DFT results

[r2SCAN meta-GGA] Si2N2O in Cmc2_1, No. 36: computed VBM–CBM gap = 5.63 eV
[rev-vdW-DF2] Ge2BiSb3Te8 in Cm: computed smallest valence-to-conduction band gap at the same k-point = 0.275 eV
[DFT (PBE)] WMoTe4 in P2_1/m, No. 11, Bi on the W site, substitution level 1/4 (remark: doubtful: it includes the strain energy of another functional's geometry): substitution energy E_sub = 2.01 eV
[r2SCAN meta-GGA] MoNiP in P-62m, No. 189, Pt on the Ni site, substitution level 1/9: near-Fermi-level density of states (DOS, window half-width ≈ 0.4 eV) = 0.602 states/eV per atom
[DFT (PBEsol)] SnSi5 in Imm2, No. 44: computed smallest valence-to-conduction band gap at the same k-point = 0.474 eV
[HSE06+D3(BJ)] K5AuAs2 in P6_3/mmc, No. 194: computed VBM–CBM gap = 1.07 eV
[PBE+D3(BJ)] Ca3SiO in Imma (remark: doubtful: it includes the strain energy of another functional's geometry): formation energy = -1.56 eV atom⁻¹
[PET-MAD-S 1.6 (machine-learned potential)] NbC in P6_3/mmc, No. 194, (10-10)-oriented surface, 6.4 Å thick layer: surface energy γ = 2.34 J/m2; vs experimental value: NbC (Fm-3m): mean surface energy = 2.35 J/m²
[DFT (PBEsol)] AgIn in P-6m2, (11-20) surface, 7.9 Å film: mean nearest-neighbour distance = 2.804 Å, slab thickness between the outermost nuclei = 6.538 Å, minimum distance between any two atoms = 2.777 Å
[DFT (PBEsol)] BN, Si on the B site in a sheet, doped with 11.1% silicon: computed largest energy gap near the Fermi level = 1.455 eV, computed HOMO-LUMO gap = 1.455 eV
[r2SCAN meta-GGA] PtPdGeSi in Pmc2_1, No. 26, (0 1 0)-oriented surface, 6.1 Å thick layer: work function Φ = 4.27 eV
[DFT (PBEsol)] Ga3Al3AsP5 in P1, No. 1, Pb on the Al site (site 1 of 3), substitution level 1/9 (remark: doubtful: the moment doesn't fit the electron count, so bands are partly filled on this k-mesh): net μ_spin per cell = 0.823 Bohr magnetons, maximum atom-resolved spin moment = 0.086 Bohr magnetons
[SevenNet-l3i5 (machine-learned potential)] MgCdZnS2O in Cmc2_1, No. 36: G_VRH = 19.54 GPa, VRH Young's modulus = 53.22 GPa, maximum zone-centre vibrational frequency of the computational cell = 407.0 cm^-1, ΔH_mix relative to MgCdZnO3 (Cmc21) and MgCdZnS3 (Cmc21) = 27.00 meV per atom
[PET-OMat-S (machine-learned potential)] Cs2CdHgBr6 in Fm-3m: cell volume per atom = 36.2 Å^3/atom
[PBE0@PBE] monoclinic KO3Cl in P21/m, (010) surface, 5.6 Å film: electron affinity χ = 0.69 eV
[PBE0@PBE] rock salt AgCl in Fm-3m, No. 225, (0 0 1)-oriented surface, 16.6 Å thick layer: ionization potential (IP) = 7.06 eV; vs experimental value: AgCl (Fm-3m): ionisation energy = 6 eV (photoemission threshold)